DFT results

Formula  Space group  System  Method  Remark  Result
the reaction SiH4* → SiH3* + H* on Si-terminated MnP-type RhSi(011) (axes b < a < c) precovered with 4.4 PF3 per nm²  -  1.58 nm² cell  r2SCAN+rVV10//rev-vdW-DF2  the same calculation in rev-vdW-DF2 missed its lab check on clean surfaces' barriers; no saddle was found on the path; the top lies below the separated reactants or products  energy of the proposed path's top above the separately adsorbed products 0.67 eV
CH3 adsorbed on (110)-oriented CoAl with Al/Co termination after predeposition of 17.6 Co atoms/nm²  -  0.91 nm² cell  RPBE//rev-vdW-DF2  the same calculation in rev-vdW-DF2 missed its lab check on clean surfaces; may include the slab's own magnetism  adsorption energy (negative if bound) -1.71 eV; change in adsorption energy from the clean surface (positive if weaker) -0.02 eV
a-InGaZnO4 at a low density of 5.24 g/cm³  -  Ga atom (neighbours O at 1.80, 1.84, 1.85 and 1.86 Å; nearest metal In at 2.97 Å; 4.5 Å from the defect) at an O vacancy holding one H (charge 0; as H on metal; the missing O was bonded to 2 Ga and 1 Zn; nearest metals Zn at 1.6 Å, Ga at 1.9 Å, Ga at 2.7 Å, Zn at 2.8 Å and Zn at 3.6 Å)  HSE06 on r2SCAN geometries  a learned potential made the glass; this form is never the stable one in HSE06  net s spin on the atom (in its PAW sphere) 0.002 electrons; net p spin on the atom (in its PAW sphere) 0.002 electrons; net d spin on the atom (in its PAW sphere) 0.001 electrons
Mo(110) (clean surface)  -  ordered monolayer of the thiol C6HF5S (R-SH → RS* + ½ H2, R = pentafluorophenyl), 2.86 molecules per nm², 1 per cell  optB88-vdW on rev-vdW-DF2 geometries  not checked against measurements; noisy by about 0.05 eV  work function of the uncoated surface 4.84 eV
unsupported (001) nanosheet comprising 6 cationic layers of m-ZrO2 (P21/c)  -  2×1 cell, bare, doped with 1 Sr for Zr and 1 O vacancy per 54 Å² cell, dopants in the outermost cation layer  PBEsol on r2SCAN+rVV10 geometries  the same calculation in r2SCAN+rVV10 missed its lab check; the doped film is only metastable with the dopants in the middle  segregation energy from the film's middle (negative if favorable) -1.942 eV per Sr
amorphous gallium-zinc oxide (2:1 Ga:Zn)  -  O atom (bonded to 2 Ga and 1 Zn; 2.57 Å from the defect) at an O vacancy holding two H (charge 0; as two H on metals; the missing O was bonded to 2 Ga and 1 Zn; nearest metals Ga at 1.7 Å, Zn at 1.8 Å, Ga at 2.1 Å, Ga at 3.0 Å and Ga at 3.3 Å)  DFT-r2SCAN  such values missed their lab check; a learned potential made the glass  quadrupole coupling C_Q of ¹⁷O 5.46 MHz; field-gradient asymmetry η 0.78
F-covered monoclinic ZrO2(-111), 18.0 F atoms/nm²  -  reaction Zr(NMe2)3* + F* + HNMe2(g) → Zr(NMe2)4* + HF(g) at a top Zr atom (originally bonded to 6 F; already out on the surface, 6.4 Å from its lattice site), in a rebuilt form of the surface, 1.33 nm² cell  r2SCAN+rVV10  not checked against measurements; includes a rearrangement of the surface; the surface has many rebuilt forms, and lower ones may exist; the surface is metastable, as it has a lower form  reaction energy of the ligand's uptake 0.77 eV
bare Ge(100), with buckled dimers (p(2×2))  -  surface Ge atom (bonded to 3 Ge, and to O of the adsorbate; 0.6 Å below the adsorbate-free surface's top heavy atom) beside intact adsorbed acetone, coverage 0.78 per nm²  r2SCAN ΔSCF on r2SCAN+rVV10 geometries  a 3p hole stands in for the 3d one  core-level Ge 3d5/2 binding energy (from the vacuum level of the adsorbate-free surface, calibrated to one measured line) 33.90 eV; core-level Ge 3d5/2 binding-energy shift (relative to the substrate's own line) 0.11 eV; initial-state part of the Ge 3d5/2 shift (relative to the substrate's own line) -0.07 eV; final-state (screening) part of the Ge 3d5/2 shift (relative to the substrate's own line) 0.18 eV
bare amorphous Al2O3  -  reaction AlCl3* + TMEDA(g) → AlCl3(TMEDA)* (TMEDA = tetramethylethylenediamine) at a top Al atom (originally bonded to 3 O), 1.11 nm² cell  rev-vdW-DF2//r2SCAN+rVV10  not checked against measurements; a state may be metastable; crowded by its periodic images; one patch of a glass that a learned potential made  reaction energy of the ligand's uptake -0.84 eV
hafnium nitride  No. 225  Cl at an interstitial site, most stable site, Cl takes a site of N and pushes that atom out, Cl next to 4 N and 6 Hf, host N displaced off the lattice sites, Cl taken from Cl2 gas  RPBE on rescaled r2SCAN geometries  not checked against measurements; the small cell strains the interstitial, raising its energy  solution energy (without zero-point energy) 7.42 eV; solution energy (with zero-point energy from r2SCAN) 7.48 eV
amorphous In-Ga oxide (In:Ga = 2:1)  -  O atom (bonded to 4 In; 2.91 Å from the defect) at interstitial H (charge +1; as a hydroxyl; nearest metals Ga at 2.3 Å, In at 2.4 Å, Ga at 2.6 Å, In at 3.0 Å and In at 3.4 Å)  DFT-r2SCAN  such values missed their lab check; a learned potential made the glass  quadrupole coupling C_Q of ¹⁷O -1.86 MHz; field-gradient asymmetry η 0.70
amorphous indium-zinc oxide (5:1 In:Zn)  -  O atom (bonded to 4 In at 2.11 to 2.28 Å), defect-free, quenched sample 5  LAK on r2SCAN geometries  such values missed their lab check; a learned potential made the glass  quadrupole coupling C_Q of ¹⁷O 1.70 MHz
rutile TiO2  P42/mnm  W on Ti's site, net spin 0 μB at charge +2 and 1 μB at charge +1  DD-r2SCAN  depends on the cell's size; such values missed their lab check  vertical photoionization energy (electron release from charge +1) 1.44 eV
GaP:C (F-43m, N_C = 3.9×10²⁰ cm⁻³, 1.56% of P sites)  -  periodic array of neutral dopants, at the undoped r2SCAN lattice, no spin-orbit coupling  TASK on r2SCAN geometries  the same calculation in HSE06 missed its lab check  computed change in the band gap on doping (between the host-like band edges) -0.003 eV
a-SiOCN (11 at.% H, Si40O40N18C10H14 supercell)  -  reaction Si-O + HBr → Si-Br + H-O of one molecule with one Si-O bond, lowest found in a search over such bonds  PBE0-D3(BJ) on r2SCAN+rVV10 geometries  barely checked against measurements; the glass is a bond-switching model; probably about 0.2 eV too low, to judge by coupled cluster on molecules  transition-state energy (relative to the free gas and the empty glass) 0.28 eV
hydroxylated monoclinic HfO2(001), with 7.6 bridging OH per nm², then modified (added HF: 0.9 per nm²)  -  recoil ejection of HfF from the surface, kick along the outward normal to the group HfF as a whole, which has 6 Hf-O bonds to the surface and whose Hf lies 1.90 Å below the highest atom, 1.06 nm² cell at 0 K, one trajectory after a recoil of 18.02 eV, the departing fragment being the kicked atoms with any ligands that hung on them, less any that have broken away  r2SCAN molecular dynamics  may be off, as the trajectory didn't conserve energy well  rise of the departing fragment (at 115.82 fs) 3.51 Å; rise of the departing fragment (at 140.09 fs) 4.03 Å; rise of the departing fragment (at 163.88 fs) 4.52 Å; rise of the departing fragment (at 188.2 fs) 5.00 Å; rise of the departing fragment (at 215.06 fs) 5.50 Å; rise of the departing fragment (at 243.98 fs) 6.01 Å
W(110) with one threefold-site O atom per two top-layer W atoms (2×1 periodicity)  -  surface W atom (bonded to O and 10 W, and to Cl and Mo of the adsorbate; 1.0 Å below the adsorbate-free surface's top heavy atom) beside reacted MoO2Cl2 (split into ClMoO2 (on W) and Cl (on W)), coverage 0.88 per nm²  PBEsol ΔSCF on r2SCAN+rVV10 geometries  its lab check passed, but had no case like this; other products may be lower  core-level W 4f7/2 binding energy (from the Fermi level, calibrated to one measured line) 31.61 eV; core-level W 4f7/2 binding-energy shift (relative to the substrate's own line) 0.22 eV
titanium carbide  No. 225  solute Ir atoms, rich limits set by the pure elements or spontaneous vacancies, ignoring other compounds  PBEsol on r2SCAN geometries  the same calculation in r2SCAN missed its lab check  equilibrium activation energy of diffusion by Ti vacancies, from its most stable site (Ti-rich) 10.83 eV; equilibrium activation energy of diffusion by C vacancies, from its most stable site (Ti-rich) 4.66 eV; equilibrium activation energy of diffusion by Ti vacancies, from its most stable site (C-rich) 10.16 eV; equilibrium activation energy of diffusion by C vacancies, from its most stable site (C-rich) 6.66 eV
pristine RuAl(110)  -  ordered monolayer of the phosphonic acid C6H6F9O3P (R-PO(OH)2 → RPO3H* + ½ H2, R = 1H,1H,2H,2H-perfluorohexyl), 3.19 molecules per nm², 2 per cell  rev-vdW-DF2  this kind of calculation missed its lab check; r2SCAN+rVV10's magnetism here may be an artefact; such changes were mostly too negative  change in work function on coating -0.21 eV
platinum cluster (n = 4) on a bare NiAl(110) substrate  -  lowest heaped or upright form  r2SCAN+rVV10  -  shortest Pt-Pt distance within the cluster 2.57 Å; shortest distance to a surface Al atom 2.39 Å; net Bader charge on the cluster -3.28 e; net Hirshfeld spin moment on the cluster 0.4 μB; adhesion energy against the free cluster frozen in this shape (positive if bound) 11.65 eV
Be_W substitutional defect in amorphous W2C  -  mean over sites  PBEsol on r2SCAN geometries  not checked against measurements; a learned potential made the glass; sites were chosen for an easy hop of the host's atom  barrier to hop into a neighbouring W vacancy 0.30 eV
rutile GeO2  P42/mnm  As on Ge's site, net spin 1 μB at charge 0 and 0 μB at charge -1  HISS  one charge is never the lowest (negative U); such values missed their lab check  relaxation energy (charge 0, from the geometry of charge -1) 1.32 eV; Huang Rhys factor (charge 0, from the geometry of charge -1) 18; effective phonon energy (charge 0, along the 0/-1 configuration coordinate) 67 meV; relaxation energy (charge -1, from the geometry of charge 0) 1.30 eV; Huang Rhys factor (charge -1, from the geometry of charge 0) 18; effective phonon energy (charge -1, along the 0/-1 configuration coordinate) 69 meV
α-PbO2-type TiO2 with 2 Mg and 4 Sb both substituting for Ti per 12 formula units  -  lowest arrangement found, stress-free, space group P1  HSE06 on r2SCAN+rVV10 geometries  not checked against measurements; the α-PbO2-type cell's phonons weren't tested  computed band gap 4.13 eV
cubic boron nitride  -  Bi incorporated on the B sublattice, in the growth that favours it most, with chemical potentials relative to the elements of 0 eV for Bi and -1.6 eV for B  r2SCAN with HSE06 band edges  not converged with the cell's size; not checked against measurements  formation energy with Fermi level at valence band top (charge +1) 12.77 eV; formation energy with Fermi level at valence band top (charge 0) 16.73 eV; formation energy with Fermi level in mid gap 15.66 eV
C_Al defect near the interface between amorphous Al2O3 and the amorphous InGaZnO4 beneath it  -  0.1 Å into the amorphous Al2O3 from interface 2, at a site bonded to 4 O  HISS  one site in one model; shallow levels aren't counted; includes a wider rearrangement of the stack  stable charge across the gap of amorphous InGaZnO4 1 e
Si0.5Ge0.5(100)-(2×1), with one Cl on each dimer atom  -  etch step (*Ge)2SiCl2 → the surface without it + SiCl2(g) (SiCl2 leaving; once the site has reacted with 1 HCl), at the Si that starts bonded to Cl at 2.05, Cl at 2.07, Ge at 2.40 and Ge at 2.41 Å, whose 2.41 Å bond breaks, whose 2.40 Å bond breaks, 1.22 nm² cell  rev-vdW-DF2//r2SCAN+rVV10  r2SCAN+rVV10 missed its lab check on desorption; includes the strain of a crowded layer; one random arrangement of the alloy  reaction energy (to the separated products) 1.92 eV; desorption energy of the gaseous product 0.76 eV
CuAu-I ordered InGaAs2  -  Hg incorporated on the Ga sublattice, In and Ga in alternate (001) planes (the real alloy is mostly random), charge -1  DFT-r2SCAN  -  Bader charge of As (mean over 4 atoms 2.6 Å from the defect's centre) -0.60 e; Bader charge of In (mean over 8 atoms 4.2 Å from the defect's centre) 0.70 e; Bader charge of Ga (mean over 4 atoms 4.2 Å from the defect's centre) 0.68 e
elementary step CHCHCH* → CHCHC* + H* on the Al/Cu-terminated θ-CuAl2(101) surface  -  -  RPBE//rev-vdW-DF2  not checked against measurements; the surface itself rearranges  reaction energy (each species adsorbed separately) 0.38 eV
Si dangling bond back-bonded to three Si atoms near the Al2O3/Si(001) interface  -  0.5 Å into the Si from interface 2, the lower (001) face of Si against Al2O3, total charge 0, reaction: among the atoms of Si-Cl + H2O, a step that breaks Si-Cl, Al-O and O-H and forms Si-O, Al-Cl and O-H  r2SCAN + harmonic transition-state theory  one path at one site in one model; a more direct path may be much lower; only H's modes are counted, with one too many at the saddle; no tunnelling; not checked against measurements  kinetic isotope effect on the forward rate, hydrogen over deuterium (at 125 °C) 1.0; kinetic isotope effect on the forward rate, hydrogen over deuterium (at 400 °C) 1.0
aqueous cleavage of the Si-N bond of Si(SiH3)2(NH2)-NHSiH3 (a cluster model of silicon-rich nitride) by water  -  3 further explicit waters, in pure water, associative path  ωB97M-V/SMD//B3LYP-D4  this method missed its lab check  electronic energy of the reactant complex relative to the separated reactants -34.3 kJ/mol; electronic energy of the first transition state relative to the separated reactants (Si-O forms and H transfer) 30.6 kJ/mol; electronic energy of the first intermediate relative to the separated reactants (adduct) -59.1 kJ/mol; electronic energy of the second transition state relative to the separated reactants (2 H transfers) 24.7 kJ/mol; electronic energy of the second intermediate relative to the separated reactants (adduct) -20.4 kJ/mol; electronic energy of the third transition state relative to the separated reactants (Si-N breaks and H transfer) 4.3 kJ/mol
Si–Si scission by aqueous N(CH3)4⁺/OH⁻ in SiH(SiH3)F-SiH3 (Si cluster model)  -  3 further explicit waters, etchant at 1 mol/L, its parts already together, associative path  r2SCAN-D4/SMD//B3LYP-D4  this method missed its lab check; the change with temperature is unreliable  log10 of the Eyring rate per bond in s⁻¹ (80 °C, 1 mol/L of preassociated etchant) 7.1
bare cubic TaN(100), distorted  -  Sn atom (in ClSn; bonded to Cl, and to Ta of the surface) of reacted SnCl4 (split into Cl2Sn (on Ta) and 2 × Cl (on Ta)), coverage 0.65 per nm²  RPBE ΔSCF on r2SCAN+rVV10 geometries  its lab check passed, but had no case like this; the thin slab distorts; the surface is metastable, as it has a lower form; the slab is probably too thin, so it may be 0.4 eV off; its calibration, in a metal, may not carry over; other products may be lower  core-level Sn 3d5/2 binding energy (from the Fermi level, calibrated to one measured line) 485.56 eV